GaAg$_{2}$BO$_{4}$ (space group I$\bar{4}$, no. 82), (100) surface, slab thickness = 12.1 Å by HSE06 hybrid DFT -> ionisation energy 6.1 eV
Pd$_{4}$TiZr$_{2}$Sb$_{4}$ (space group I$\bar{4}$2m, no. 121) by r2SCAN meta-GGA -> hole conductivity effective mass (directional harmonic mean) 0.571 m0, mixing enthalpy with respect to I$\bar{4}$2m Zr$_{3}$Pd$_{4}$Sb$_{4}$ and I$\bar{4}$2m Ti$_{3}$Pd$_{4}$Sb$_{4}$ 6.169 meV per atom
fluorite-type neptunium dihydride, (111) surface, slab thickness = 14.8 Å by PBEsol+SOC (remark: not the ground state; doubtful: differences from other cells or methods may come from unequal k-meshes, smearings or other settings) -> density of states N(E) averaged over approximately E$_{F}$ ± 0.2 eV 1.439 states/eV per atom, largest local spin magnetic moment μ$_{spin}$ 3.502 μ_B, maximum absolute site-resolved orbital moment m$_{orb}$ 2.896 μ_B
Mo$_{3}$NbS$_{8}$ (space group Cm, no. 8), atomically thin sheet, 1-layer by rVV10 -> density of states N(E) averaged over approximately E$_{F}$ ± 0.2 eV 0.329 states/eV per atom
Sn$_{6}$PtSr$_{2}$ (space group P$\bar{3}$m1, no. 164), (10$\bar{1}$0) surface, slab thickness = 11.6 Å by r²SCAN+SOC -> surface energy γ 0.4 J m⁻²
V (space group Pm-3n), (001) surface, 6.5 Å film by HSE06 hybrid DFT -> theoretical E$_{g}$ 0.0 eV [experimental value: bulk V (Im-3m): band gap = 0 eV (a metal, no gap)]
Y$_{5}$GeTe$_{4}$ (space group I4/m, no. 87) by DFT (PBEsol) -> density of states N(E) averaged over approximately E$_{F}$ ± 0.2 eV 0.503 states/eV per atom, shear modulus (VRH average) 34.88 GPa, VRH-averaged elastic modulus E 89.23 GPa, elastic modulus C$_{11}$ 140.2 GPa, elastic modulus C$_{12}$ 38.92 GPa, elastic modulus C$_{13}$ 17.20 GPa
Sn$_{4}$NbTi (space group I4/mcm, no. 140), neutral niobium-on-tin antisite (NbSn), 24 atoms/cell by DFT (PBEsol) -> density of states N(E) averaged over approximately E$_{F}$ ± 0.4 eV 0.678 states/eV per atom
MgMnAu2, (110) film, about 9 Å thick, with Cd for the outermost Mg by HSE06 hybrid DFT -> theoretical E$_{g}$ 0.0 eV
BiSn$_{2}$Ba$_{3}$O$_{9}$ (space group P$\bar{3}$m1, no. 164), neutral barium vacancy defect (VBa) (site 2 of 2), 30 atoms/cell by r2SCAN meta-GGA -> mean radial displacement of the defect's first coordination shell (positive outward) 0.069 angstrom, largest displacement of a host atom 0.154 angstrom
AlRu$_{4}$Ti$_{3}$ (space group I4/mmm, no. 139), (100) surface, slab thickness = 6.4 Å by r²SCAN+D3(BJ)-ATM -> work function 4.6 eV
MgHf2S4 (space group C2/m), (110) surface, 10.2 Å film by v2-sregTM -> density of states N(E) averaged over approximately E$_{F}$ ± 0.2 eV 0.375 states/eV per atom